Computed values

Task: estimate the PW6B95-D3(BJ)//ωB97X-D3(BJ) result for the gas-phase reaction Hf(CH3)2Cp2 + SiH(OSiH3)3 → Hf(Si(OSiH3)3)(CH3)Cp2 + CH4 (second reactant: a molecular model of a hydride; surface modeled: silica) (remark: not checked against measurements).
Answer: ΔH‡ (298 K, singlet path, vs. separated reactants) 95.5 kJ mol⁻¹

Q: What does DFT-PBEsol give for rutile TiO2 with 2 Zn for Ti and 2 O vacancies in 8 formula units (lowest arrangement found, stress-free, space group P1, the ideal rutile cell's axes a ≤ b) (remark: not checked against measurements; the rutile cell is probably only metastable; the cell is polar, so this may be a frozen ferroelectric's response; undoped rutile TiO2 comes out much too soft; includes local shifts around the defects)?
A: The formal-charge ionic polarization is 20.2 μC/cm².